compound; symmetry; functional; result
N4 Sc1 Ti5; C2/m; r2SCAN; "nearest-neighbour Ti–N distance 2.06 angstrom; nearest-neighbour Sc–N distance 2.14 angstrom"
As4 Mo5; I4/m; r2SCAN; "nearest-neighbour Mo–As distance 2.49 angstrom; shortest Mo–Mo distance 2.79 angstrom"
F2 O6 P2 Ti1; P-3; r2SCAN+rVV10; "nearest-neighbour P–O distance 1.51 angstrom; nearest-neighbour P–F distance 1.54 angstrom; nearest-neighbour Ti–O distance 1.93 angstrom"
Cu2V2O7; Fdd2; r2SCAN; "nearest-neighbour V–O distance 1.66 angstrom; nearest-neighbour Cu–O distance 1.90 angstrom"
AgMg2GaS4; I-42m; r2SCAN; "nearest-neighbour Ga–S distance 2.28 angstrom; nearest-neighbour Mg–S distance 2.45 angstrom; nearest-neighbour Ag–S distance 2.57 angstrom"
Cl2 F4 Li1 Ru1; P-42₁m; r2SCAN+rVV10; "nearest-neighbour Ru–F distance 1.89 angstrom; nearest-neighbour Li–F distance 1.98 angstrom; nearest-neighbour Ru–Cl distance 2.21 angstrom"
hexagonal SrNiO₃; P6₃/mmc; r2SCAN; "nearest-neighbour Ni–O distance 1.86 angstrom; nearest-neighbour Sr–O distance 2.69 angstrom"
Al2 P4 Sr3; C2/c; r2SCAN; "nearest-neighbour Al–P distance 2.38 angstrom; nearest-neighbour Sr–P distance 3.01 angstrom"
Mn2 Se4 Zn1; Fd-3m; r2SCAN; "nearest-neighbour Zn–Se distance 2.45 angstrom; nearest-neighbour Mn–Se distance 2.58 angstrom"
La3 N6 V2; I4/mmm; r2SCAN; "nearest-neighbour V–N distance 1.79 angstrom; nearest-neighbour La–N distance 2.60 angstrom"
C₁₂H₁₂Eu₂O₁₆; P-1; r2SCAN+rVV10; "nearest-neighbour H–O distance 0.97 angstrom; nearest-neighbour H–C distance 1.08 angstrom; nearest-neighbour C–O distance 1.25 angstrom; shortest C–C distance 1.39 angstrom; nearest-neighbour Eu–O distance 2.37 angstrom"
Al2 Se3; P3m1; r2SCAN+rVV10; nearest-neighbour Al–Se distance 2.33 angstrom